compound, symmetry, system, method, remark, result
hydroxyl-covered α-Al₂O₃(1-102) bearing 4.1 bridging and 4.1 terminal OH per nm², -, surface O atom (bonded to 4 Al; 3.5 Å below the surface's top heavy atom; O-Al 1.85 to 1.97 Å; one of 5 alike), PBEsol ΔSCF on r²SCAN+rVV10 geometries, -, "core-level O 1s binding energy (from the vacuum level, calibrated to one measured line) 536.15 eV; core-level O 1s binding-energy shift (relative to the substrate's own line) 0.29 eV"
"Si(100)-(2×1), with one F on each dimer atom", -, "one impact of a neutral 15 eV Ar atom, incident along the normal, aimed at a point 0.1 Å from the highest atom, which is F, on a line that passes 0.11 Å from F 1.5 Å above the top and 0.60 Å from Si at the top, slab at 0 K", r²SCAN molecular dynamics, "one trajectory, not a mean", "greatest depth of the Ar (below the host's highest atom, negative above it) -1.94 Å; closest approach of the projectile to any F atom 1.66 Å; closest approach of the projectile to any Si atom 2.59 Å"
beta-gallia, C2/m, "complex formed by an O interstitial and Ga-site Si, charge 0, spin 1/2, on the Ga site with 4 O at a mean 1.84 Å, about C1 symmetry, nucleus: O with 3 Ga at 1.84 to 1.93 Å, 2.18 Å from the atom with the most spin", r²SCAN on HSE06 geometries, this charge is never the stable one; in a test radical the isotropic part was over 25% off the all-electron value, isotropic ¹⁷O hyperfine coupling a -40.6 MHz; axial ¹⁷O hyperfine coupling b (A∥ = a + 2b) -22.1 MHz
B2 AuZn, Pm-3m, -, PBEsol, not checked against measurements; the lattice has imaginary phonons at 295 K in one or more functionals, ballistic conductance per area (across the (001) plane) 0.928 ×10¹⁵ S/m²; ballistic conductance per area (across the (110) plane) 0.906 ×10¹⁵ S/m²; ballistic conductance per area (across the (111) plane) 0.941 ×10¹⁵ S/m²; ballistic conductance per area (mean over all planes) 0.920 ×10¹⁵ S/m²
the gas-phase ion-pair formation e⁻ + MoPhF5 → MoPhF4⁺ (rearranged) + F⁻ + e⁻, -, -, r²SCAN-D4//ωB97X-D3(BJ), not checked against measurements; a ground state's spin is unsure, thermochemical threshold energy at 0 K 8.99 eV
isolated neutral C–Y diatomic system, -, "lowest-lying state found, measured from the free-atom dissociation limit", scalar-relativistic ωB97M-V, not checked against measurements, interaction energy (0.4 Å apart) 969.1 eV; interaction energy (0.45 Å apart) 702.0 eV; interaction energy (0.5 Å apart) 521.7 eV; interaction energy (0.6 Å apart) 305.1 eV; interaction energy (0.7 Å apart) 183.9 eV; interaction energy (0.8 Å apart) 109.8 eV
"hydroxylated m-ZrO₂(-111), bridging OH coverage 4.5 nm⁻²", -, "reaction C6H11* + H2O → C6H12O + H* at a full inhibitor layer of 3-hexyne (bound by hexyne + H* → C6H11*; 3.0 per nm²), 1.33 nm² surface unit cell, gas-phase pressure of 10 Pa", transition-state theory on rev-vdW-DF2//r²SCAN+rVV10, r2SCAN+rVV10 missed its lab check on layers' densities and losses; a higher saddle may lie on the way; with estimated vibrations, "log10 of the net rate per site in s⁻¹, ignoring competing reactions (150 °C) -18.2; log10 of the net rate per site in s⁻¹, ignoring competing reactions (250 °C) -14.4; log10 of the net rate per site in s⁻¹, ignoring competing reactions (350 °C) -12.0; log10 of the net rate per site in s⁻¹, ignoring competing reactions (450 °C) -10.2"
zircon-type hafnium(IV) silicate, -, "Si-site vacancy, charge -3, spin 1/2, about Cs symmetry, nucleus: O with 2 Hf at 1.91 to 1.97 Å, 2.6 Å from the atom with the most spin", HSE06, this charge is never the stable one, net p spin on the atom (in its PAW sphere) 0.014 electrons
InGaZnO₄ (indium gallium zinc oxide), P2/m, "O-site N, Ga and Zn ordered in rows, charge 0, spin 1/2, on the O site with 2 Ga and 2 Zn at a mean 2.03 Å, about Cs symmetry, nucleus: Zn with 4 O at 1.95 to 1.99 Å, 2.5 Å from the atom with the most spin", r²SCAN on HSE06 geometries, the isotropic part lacks core polarization, isotropic ⁶⁷Zn hyperfine coupling a -19.2 MHz; axial ⁶⁷Zn hyperfine coupling b (A∥ = a + 2b) 3.01 MHz
"dangling bond on a Ga atom back-bonded to two Sb and one O, near the interface between Al₂O₃ and GaSb(001) terminated by Ga", -, "0.2 Å into the GaSb from interface 1, the upper cation-terminated (001) face of GaSb against Al2O3, total charge 0, reaction: Ga• + H2 → Ga-H + H", RPBE, "one path at one site in one model; the released atom ends up bonded, not free; not checked against measurements", forward barrier 1.26 eV
tetragonal (P42/nmc) Hf0.5Zr0.5O2 with Ge on 3.12% of the cation sites and Ti on 3.12% of the cation sites, -, "stress-free, one quasi-random Hf15Zr15GeTiO64 cell", r2SCAN, not checked against measurements, shortest edge of the pseudocubic cell 5.066 Å; middle edge of the pseudocubic cell 5.071 Å; longest edge of the pseudocubic cell 5.229 Å
surface step Al(CH₃)₃* + IrF₆* → Al(CH₃)₃F* + IrF₅* on the Al/Ir-terminated (110) face of IrAl, -, -, r²SCAN+rVV10//rev-vdW-DF2, "the same calculation in rev-vdW-DF2 missed its lab check; a bond is so stretched that an adsorbate may be little more than its pieces; the surface itself rearranges; the barrier may be far too high, as the path may not begin at the reactant's lowest pose; only an estimate, as no saddle converged", activation barrier from the separately adsorbed reactants 0.45 eV
Ni₂Si (dinickel silicide), Pnma, Ni interstitial, RPBE, not checked against measurements, effective formation energy (stoichiometric crystal at 300 °C) 3.00 eV
silicon-rich hydrogenated amorphous silicon nitride (SiN:H) with 13% H (modelled as Si52N56H16), -, "reaction Si-N + NH3 → Si-NH2 + H-N of one molecule with one Si-N bond, at one 1.75 Å bond picked for a low transition state, with the attacked Si bonded to 3 N and 1 Si, and the leaving N to 1 H and 2 Si at angles of 109° and 123° to the bond", transition-state theory on r²SCAN+rVV10, not checked against measurements; the glass is a bond-switching model; the attacked bond doesn't fully break; no tunnelling or back reaction, "log10 of the prefactor in s⁻¹ (including the zero-point term, 25 °C) 15.2; log10 of the rate constant in s⁻¹ (once the molecule is beside the bond, 400 °C) 4.9; log10 of the rate per bond in s⁻¹ (in equilibrium with the gas at 1 bar, 400 °C) 2.9; log10 of the prefactor in s⁻¹ (including the zero-point term, 400 °C) 14.0; log10 of the rate constant in s⁻¹ (once the molecule is beside the bond, 900 °C) 8.4; log10 of the rate per bond in s⁻¹ (in equilibrium with the gas at 1 bar, 900 °C) 3.9"
an isolated pair of neutral Cl and Rh atoms, -, "lowest electronic state found, spin-unrestricted", scalar-relativistic r²SCAN, -, net number of unpaired spins (0.6 Å apart) 0.00; net number of unpaired spins (0.7 Å apart) 0.00; net number of unpaired spins (0.8 Å apart) 0.00; net number of unpaired spins (0.9 Å apart) 0.00; net number of unpaired spins (1 Å apart) 2; net number of unpaired spins (1.1 Å apart) 2
a free-standing (010) film of 6 cation layers cut from monoclinic (P21/c) HfO2, -, with 1 HF taken up on each face per 26 Å² cell, one-shot HSE06 on r²SCAN+rVV10 orbitals and geometries, not checked against measurements; sensitive to the arrangement of H; the k-mesh can miss a band edge, ionisation energy (mean of both faces) 8.65 eV; electron affinity (mean of both faces) 2.67 eV; computed band gap (counting any surface states) 5.98 eV
NiCo2S4, Fd-3m, r2SCAN structure, PBEsol, -, product ρλ of resistivity and mean free path (constant mean free path) 24.7 ×10⁻¹⁶ Ω m²
amorphous Al2O3 between Mo(110) electrodes with 6.2 more O per nm², -, Mo atom (bonded to 9 Mo at 2.59 to 3.14 Å; in the electrode's outer plane) in a stack, PBEsol ΔSCF on r²SCAN geometries, "atoms' shifts narrowly missed their lab check; one small model of the interface; the stack has a lower, rebuilt form", "core-level Mo 3d5/2 binding energy (from the Fermi level, calibrated to one measured line) 227.89 eV; core-level Mo 3d binding-energy shift (relative to the mean line inside the electrode) -0.24 eV; initial-state part of the Mo 3d shift (relative to the mean line inside the electrode) -0.12 eV; final-state (screening) part of the Mo 3d shift (relative to the mean line inside the electrode) -0.12 eV"
hydroxylated (101) face of α-cristobalite (SiO₂) bearing 4.9 Q³ silanols per nm², -, "etch step (*O)GeF3 + HF(g) → *OH + GeF4(g) (HF breaking the last Ge-O back bond; once the site has reacted with 2 HF; Ge in place of the reacting Si atom; the site also has a dative bond to *OH), 1.63 nm² surface cell", r²SCAN+rVV10, the reference surface relaxed to a lower form; the saddle covers only part of the step, "change in the cell's outward dipole (at the transition state, from the surface before the step) -0.22 e Å"
HfZrO₄ (hafnium zirconate), Pc, "Hf-site La, polar orthorhombic phase, Hf and Zr in alternate (001) planes, charge +2, spin 3/2, about C1 symmetry, nucleus: O with 2 Zr at 2.09 to 2.12 Å, 1 O at 2.25 Å and 1 La at 2.43 Å, 4.38 Å from the atom with the most spin", DD-PBE0 on HSE06 geometries, "a lower, rearranged state exists; the defect's images may have set the spin's place", isotropic ¹⁷O hyperfine coupling a -18.2 MHz; axial ¹⁷O hyperfine coupling b (A∥ = a + 2b) -22.8 MHz; quadrupole coupling eQVzz/h of ¹⁷O -7.03 MHz; net spin on the atom (in its Voronoi cell) 0.433 electrons
NH3 adsorbed on Si-terminated TaSi2(10-12), -, -, r²SCAN+rVV10//rev-vdW-DF2, the same calculation in rev-vdW-DF2 missed its lab check, adsorption energy (negative if bound) -0.98 eV
wurtzite GaN, P63mc, "Si on N's site, charge -1, C3v symmetry, local vibrational mode: the highest of 2, 2-fold degenerate, in a phonon gap", r2SCAN, "its lab check passed, but had no case like this", isotope shift of the harmonic wavenumber (³⁰Si in place of ²⁸Si at the defect's Si) -11.8 cm-1
aqueous cleavage of the Si-N bond of Si(OH)2-NH in the ring Si(OH)2NH(SiH2NH)2 (a cluster model of silicon nitride) by water, -, "pure water, 3 explicit water molecules added, direct reaction, no adduct formed", ωB97M-V/C-PCM//B3LYP-D4, this method missed its lab check, "Gibbs energy of the reactant complex relative to the separated reactants (25 °C) 15.4 kJ/mol; Gibbs energy of the transition state relative to the separated reactants (Si-O forms, Si-N breaks and 3 H transfers, 25 °C) 101.7 kJ/mol; Gibbs energy of the product complex relative to the separated reactants (25 °C) -26.3 kJ/mol"
C occupying an interstitial site at the CsCl-type NiAl Σ5 (210)/[001] symmetric tilt grain boundary, -, 1.36 solute atoms/nm², PBEsol + Landauer transport, the same calculation in r2SCAN missed its lab check on pure metals' clean boundaries; may not be converged, specific resistance added to the clean boundary's -0.047 fΩ m²; specific resistance 0.736 fΩ m²; mean electron reflection probability 42.9 %; Landauer conductance per area 0.5835 ×10¹⁵ S/m²